First-principles data

crystal; functional; remark; activation barrier from the adsorbed reactant [eV]
dissociation of adsorbed CF3 into adsorbed CF2 and F on Ir(211); rev-vdW-DF2; this method missed its lab check; 0.06